Crystal & Symmetry & Method & Remark & Mixing enthalpy with respect to Fm-3m NpS and Fm-3m NpO [meV per atom] \\
\hline
Np4S3O & Pm-3m, No. 221 & HSE06 & doubtful: it includes the strain energy of another functional's geometry & 147.2 \\